Compound & System & Method & I-H distance (breaking bond) [Å] & I-H Mayer bond order (breaking bond) & Ir-I distance (forming bond) [Å] & Ir-I Mayer bond order (forming bond) & Ir-H distance (forming bond) [Å] & Ir-H Mayer bond order (forming bond) \\
\hline
transition state of the gas-phase oxidative addition Ir(hfac)(CO)2 + HI → IrH(hfac)I(CO)2 & singlet path; hfac: hexafluoroacetylacetonate & ωB97X-D3(BJ) & 1.88 & 0.55 & 2.93 & 0.43 & 1.68 & 0.45 \\